Calculated properties

When ZnBeSi2N4 (I-4) is calculated with HSE, the calculated smallest direct band-gap energy Eg,dir is 4.97 eV. We ran r2SCAN, harmonic on Sc2MgGe2 (P4/mbm) and found that its lowest Γ-point optical phonon frequency (r2SCAN, negative if imaginary) is 132 cm^-1, its r2SCAN maximum zone-center phonon frequency without the nonanalytic correction is 295 cm^-1, its r2SCAN minimum phonon frequency ω_min over cell-doubling modes (< 0 if imaginary) is 92 cm^-1, its largest imaginary phonon frequency (r2SCAN, given as negative, 0 if none) is 0 cm^-1, its phonon cutoff frequency from r2SCAN is 303 cm^-1 and its avg. phonon freq. (DFT, r2SCAN) is 190 cm^-1. When Zr4Al3C6 (P63/mmc) is calculated with r²SCAN, the atomic volume is 12.3 Å3/atom. We ran r²SCAN on Sr2LaTa3O11 (Immm) and found that its bulk modulus is 134 GPa. When a (10-10) slab of CaCoOS (P63mc) is calculated with r2SCAN+U, the valence band maximum below the vacuum level is 5.07 eV. When La2HgSb4 (P-4m2) is calculated with r2SCAN+rVV10 (remark: with most of the surface rearranged), the crystal elongation from the Wulff construction is 1, the flatness of the equilibrium crystal shape is 1, the weighted surface energy γ̄ (Wulff shape) is 0.80 J m-2, the formation energy of a 5 nm nanoparticle is -0.704 eV/atom and the sphericity of the Wulff shape is 0.94. When Bi on Si's site in Si19Te8 (R3c) is calculated with a hydrogen-like model (on r2SCAN's band mass) (remark: a hydrogen-like estimate), the donor ionisation energy (EC − ED) is 0.00 eV and the depth of the defect's deepest level from the nearer band edge is 0.00 eV. We ran r²SCAN on Mg15HgB144N16 (R3m) and found that its atomic volume is 7.9 Å3/atom. When TaTe3 (Cmcm) is calculated with r2SCAN+rVV10, the ΔHf is -0.33 eV/atom. When Cu8Cd4Sn3TaTe8Se8 (Imm2) is calculated with HSE, the calculated bandgap is 0.28 eV. When the (112) surface of NdZnGa3 (I4mm) is calculated with PET-MAD, the adsorption energy of intact H2 from a machine-learned potential, with geometries optimized by the same potential is -0.09 eV. We ran r²SCAN on a (114) slab of Ca3Tl2Ge3 (Pnma) and found that its surface energy γ is 0.67 J m-2. When In2Ti5N3 (R-3m) is calculated with r²SCAN, the shear modulus is 107 GPa and the Young's modulus is 265 GPa. When Ba3TiO5 (I4/mcm) is calculated with r2SCAN+rVV10, the bulk modulus is 80 GPa. We ran r²SCAN on a (021) slab of Fe5Ga3Ge2 (Cmcm) and found that its surface energy γ is 1.42 J m-2. We ran r2SCAN+rVV10 on the (111) surface of NbSi (Cmcm) and found that its surface energy γ is 1.65 J m-2.